formula, method, remark, "adsorption energy from the free atom, once it has entered or rearranged the surface [eV]"
"V/Si(100)-p(2×2) (single adatom, clean surface with buckled dimers)", r2SCAN+rVV10, "this method missed its lab check on metal adatoms; may depend on the cell and k-mesh; functionals disagree on its spin; one such structure, met by chance", -4.863
individual Ti adatom at the Ag(111) B-step with triangular microfacets, r2SCAN+rVV10, "this method missed its lab check on metal adatoms; one such structure, met by chance", -3.665
individual Os atom on the (100) surface of Pt, r2SCAN+rVV10, "this method missed its lab check on metal adatoms; one such structure, met by chance", -7.194
a single W adatom on Ru(0001) with a quarter monolayer of O, r2SCAN+rVV10, "this method missed its lab check on metal adatoms; the slab's magnetism may be an artefact; the added element's arrangement is assumed; one such structure, met by chance", -8.039